Computed values

Calculations on Li on Mg's site next to Na on Mg's site in MgO (space group Fm-3m) (charge -1, spin 1/2, about Cs symmetry, nucleus: Mg with 6 O at 2.03 to 2.12 Å, 2.11 Å from the atom with the most spin) with DD-PBE0 on HSE06 geometries (remark: HSE06, which gave the structure, may spread the hole too far; the isotropic part lacks core polarization) yield a ²⁵Mg isotropic hyperfine coupling constant of 4.73 MHz and an anisotropic ²⁵Mg hyperfine coupling constant b (A∥ = a + 2b) of -0.74 MHz.

Calculations on a Mg-on-Hf substitution complexed with a Si-on-Hf substitution in HfO₂ (space group Pca2₁) (charge -1, spin 1/2, about C1 symmetry, nucleus: Mg with 6 O at 2.03 to 2.40 Å, part of the defect, 2.84 Å from the atom with the most spin) with DD-PBE0 on HSE06 geometries (remark: this charge is never the stable one; the electron may be partly the host's own; the isotropic part lacks core polarization) yield a ²⁵Mg isotropic hyperfine coupling constant of 0.54 MHz and an anisotropic ²⁵Mg hyperfine coupling constant b (A∥ = a + 2b) of -0.16 MHz.